First-principles data

An In atom (bonded to 6 O at 2.04 to 2.49 Å) in non-crystalline In-Zn oxide of metal composition In:Zn = 5:1 (melt-quench model no. 7, without defects) was studied in HSE06 on r2SCAN geometries (remark: such values missed their lab check, which had only other elements; a learned potential made the glass), where its nuclear quadrupole interaction constant C_Q(¹¹⁵In) equals -306 MHz.
The band of the bend of CH bonded to two C and Cu (mixed with the C-C stretch of CH bonded to two C and Cu; C-C stretch of CH bonded to two C; the highest in wavenumber of 8 such; 2 modes per cell) at the reacting site after the step RuCp2 → Ru(C5H5)* + C5H5* on bare Cu(111) surface (0.9 nm² supercell) was studied in GGA-PBEsol (remark: not checked against measurements; the product may have lower forms), where its IR band intensity per simulation cell (electric field along the surface normal) equals 0.0 km/mol.
Within ωB97X-D3(BJ), the gas-phase reaction WH(O)2Cl + H2 → WH2(O)2 + HCl is found to have a molar reaction entropy ΔrS at T = 298 K and p = 1 bar of 17.0 J/(mol K) and a change in zero-point energy on reaction of 6.1 kJ mol⁻¹.
An O atom (bonded to 1 In and 2 Ga; 2.50 Å from the defect) at interstitial H (charge -1; as a hydroxyl; nearest metals Ga at 2.3 Å, Ga at 2.5 Å, In at 2.6 Å, Ga at 2.6 Å and In at 2.9 Å) in non-crystalline In-Ga oxide of metal composition In:Ga = 1:1 was studied in LAK on r2SCAN geometries (remark: such values missed their lab check; a learned potential made the glass; metals trap two of the electrons, and in HSE06 such forms are almost never as stable as charge +1; includes a lasting rearrangement of the glass), where its ¹⁷O NMR quadrupolar coupling parameter C_Q equals 4.61 MHz.
Within r²SCAN, Cu on B's site in cubic BAs (space group F-43m) (net spin 1 μB at charge -1 and 0 μB at charge -2) (remark: such values missed their lab check) is found to have an emission bandwidth at 0 K for electron capture by a center of charge -1 of 0.11 eV and an emission bandwidth at 0 K for hole capture by a center of charge -2 of 0.08 eV.
aqueous [Cd(C6H6O7)(H2O)3] (distorted octahedral, singlet, ligand bound by 1 alcohol OH and 2 carboxyl O, protonated at carboxyl O and coordinated alcohol O; ligand, in any protonation state: citrate) was studied in ωB97M-V/SMD//B3LYP-D4 with no outer waters, where its E(HOMO) equals -9.926 eV, its LUMO eigenvalue (state may have diffuse character) equals 0.412 eV, its implicit-solvent free energy of solvation equals -340.6 kJ mol⁻¹ and its total dipole μ_tot equals 30.56 D.
hydrolysis of the Ge–Si bond in the SiGe cluster model GeH2(SiH3)-SiH3 by H2O in aqueous solution (alternative direct route with no adduct rather than the lowest route found, in neat water with 4 additional explicit waters) was studied in r2SCAN-D4/SMD//B3LYP-D4 (remark: this method missed its lab check; rough, as a constrained structure stands in for a saddle; ωB97M-V's barriers for Ge and SiGe are far above those from measured etch rates), where its Gibbs free energy of activation ΔG‡ at 25 °C for the greatest climb from the reactants or any previously reached minimum equals 198.1 kJ mol⁻¹.
Within transition-state theory on r2SCAN+rVV10, the etch step (*N)SiF3 + Cl(g) → *N• + SiClF3(g) (Cl• breaking the last Si-N back bond, from the Si side; once the site has reacted with 2 HF) on amorphous Si3N4 with 4.3 F and 4.3 NH per nm² (Si site with initial d(Si–F) = 1.57, 1.58, 1.58 Å and d(Si–N) = 1.67 Å, 1.16 nm² supercell) (remark: this method missed its lab check on barriers; a higher saddle may lie on the way; its edge-sharing tetrahedra may be unusually reactive; one patch of a glass that a learned potential made; one site of one small amorphous model; semilocal DFT tends to lower or remove radicals' barriers; the products lie above the transition state; the surface is metastable, as it has a lower form; without the halogen atom's spin-orbit coupling) is found to have a log10(rate/s⁻¹) per free site, from the gas at 1 Torr and 600 °C of 4.7.
Within DD-RSH-CAM, a lithium substitutional on aluminum (LiAl) in Ga3AlP4 (space group P-43m) (alloy with an ordered atomic arrangement) (remark: not converged with the cell's size; a charge may not be stable) is found to have an emission bandwidth at 300 K for electron capture by a center of charge -1 of 0.35 eV.
A recoiling Te atom in Sb2Te3 (tetradymite structure, bonded to 6 Sb, 140-atom cell at 0 K, at r2SCAN+rVV10's lattice, kicked along [-0.35 1 -0.65 0.03], 36° from pointing at a bonded neighbour, on a line that passes 0.9 Å from the Te atom 4.2 Å ahead, one trajectory after a recoil of 10.9 eV) was studied in r2SCAN molecular dynamics, where its PE at 80.47 fs, referenced to the perfect lattice equals 5.90 eV, its PE at 115.93 fs, referenced to the perfect lattice equals 5.79 eV, its PE at 175.35 fs, referenced to the perfect lattice equals 7.58 eV, its PE at 265.35 fs, referenced to the perfect lattice equals 7.73 eV, its PE at 392.85 fs, referenced to the perfect lattice equals 5.23 eV and its PE at 587.85 fs, referenced to the perfect lattice equals 5.02 eV.
Within r²SCAN, a single C atom inserted into amorphous Ru70Ta30 (in one cell, at the highest saddle of the easiest endless path, with nearby atoms Ru 1.97, Ru 2.05, Ru 2.08, Ta 2.13, Ru 2.15, Ru 2.36 Å away) (remark: a learned potential made the glass) is found to have a C Bader charge of -0.99 e, an estimated partial volume per C atom of 6.7 Å³ and a maximum host-atom displacement d_max (found for tantalum) of 0.34 angstrom.
The band of the umbrella of CH3 bonded to Si (2 modes per cell) at the reacting site after the step SiMe2(NMe2)2 → SiMe2(NMe2)* + NMe2* on bare monoclinic HfO2 (-111) slab (1.3 nm² supercell) was studied in r2SCAN+rVV10 (remark: such values missed their lab check in r2SCAN+rVV10; the product may have lower forms), where its intensity-weighted mean harmonic frequency equals 1274 1/cm and its harmonic frequency with H replaced by D equals 1015 1/cm.
Within harmonic transition-state theory on optB88-vdW//rev-vdW-DF2, the reaction Al(Me-amd)(C2H5)2* → Al(Me-amd)(C2H5)* + C2H5* on Al/Sc-terminated Al3Sc(111) (Me-amd: N,N'-dimethylacetamidinate) (remark: the same calculation in rev-vdW-DF2 missed its lab check on barriers) is found to have a log10 of the reactive sticking probability at 300 °C of -0.5.
Within GGA-PBEsol, one Bi atom adsorbed on Si(111) with each topmost Si atom capped by a single H (remark: the same calculation in r2SCAN+rVV10 missed its lab check on barriers; it has partly or wholly broken a bond of the surface) is found to have a lowest hopping diffusion barrier of 1.044 eV.
Within r²SCAN, Na on Al's site at the threading mixed (a+c) dislocation in AlN (space group P63mc) (Burgers vector 1/3⟨11-23⟩, line along [0001], glide plane (1-100), lowest core structure found, one defect per 10.0 Å of line) (remark: this method missed its lab check in Si; may not be converged with the cell's size) is found to have a dislocation binding energy of the defect with charge -2, positive if attractive of 2.85 eV, a dislocation binding energy of the defect with charge 0, positive if attractive of 4.46 eV and a dislocation binding energy of the defect with charge -1, positive if attractive of 3.37 eV.
Within r²SCAN, F occupying an off-center position inside the Ru vacancy in RuAl (space group Pm-3m) (isostructural with CsCl, 108 atomic sites per supercell) (remark: not checked against measurements) is found to have a site preference energy relative to F off-centre on a vacant Al site, in the Ru-rich limit of 2.10 eV and a site preference energy relative to interstitial F, in the Ru-rich limit of 1.23 eV.